Crystal; Symmetry; System; Functional; Result
wurtzite AlN; P6_3mc; oxygen incorporated on the nitrogen sublattice, charge -1, Cs symmetry, atom: the defect's O, with 3 Al as neighbours; HSE06 at r2SCAN's lattice; highest single-atom vibrational wavenumber with all other atoms frozen 688 cm⁻¹
hafnium zirconium oxide HfZrO4; Pc; silicon incorporated on the hafnium sublattice paired with silicon incorporated on the hafnium sublattice, polar orthorhombic phase, Hf and Zr in alternate (001) planes, charge 0, C1 symmetry, atom: the defect's Si with the longer distance to its nearest O, with 5 O as neighbours; r²SCAN; "highest single-atom vibrational wavenumber with all other atoms frozen 525 cm⁻¹; Einstein wavenumber along the intermediate principal axis (all other atoms fixed) 494 cm⁻¹; ν̃_E (softest axis, all other atoms fixed) 413 cm⁻¹"